DFT results

Ag1 O2 Pt1 [P2/m], Pd on the Ag site (site 2 of 2), 1/6 substitution | AM05 (remark: doubtful: it includes the strain energy of another functional's geometry) | substitutional energy 0.7 eV
L12 TiPd3 [Pm-3m], Sc substituting for Ti, 1 in 8 | HSE06 | substitutional energy -1.6 eV
A15 Nb<sub>3</sub>Pt [Pm-3n], Y on the Nb site, 1/24 substitution | PET-MAD-S 1.6 (machine-learned potential) | substitutional energy 0.7 eV
Li3 S1 Se3 Ta1 [R3m], As on the Se site, 1/12 substitution | HSE06 | substitutional energy 2.8 eV